Within HISS, substitutional Ga on the Ge site (Ga_Ge) in rutile GeO₂ (P4₂/mnm, tetragonal) (total magnetic moment 1 μB for q = 0 and 0 μB for q = -1) (remark: such barriers missed their lab check, and real ones can be far lower) is found to have an E_b,n (classical, CC diagram, q = 0 before capture) of 1.17 eV.

a single W adatom on Cu(111) with a quarter monolayer of N was studied in r²SCAN+rVV10 (remark: the added element's arrangement is assumed), where its shortest interatomic distance to N at the top of the lowest hopping barrier equals 1.72 angstrom, its height above the topmost atom of the clean surface at the saddle point of the lowest-barrier hop equals 0.90 angstrom, its Bader charge in the transition state (TS) of the easiest hop equals 0.99 e and its size of the adatom's Hirshfeld spin moment at the activated state of the easiest hop equals 1.63 μ_B.

Within DFT (r2SCAN), O on C's site next to a vacancy of C in C (Fd-3m) (net spin 1 μB at charge +1 and 2 μB at charge 0) (remark: may be a broken-symmetry spin state; this method missed its lab check) is found to have a (0/+1) defect level above the top of the valence band of 1.29 eV and a (0/+1) defect level below the bottom of the conduction band of 3.07 eV.

Within DD-r²SCAN, substitutional C on the O site complexed with substitutional Ge on the Si site (C_O–Ge_Si) in quartz (SiO₂) (P3₂21, trigonal) (minimum-energy configuration at every charge state) (remark: not checked against measurements) is found to have a defect relaxation volume for q = 0 of 14.4 Å3.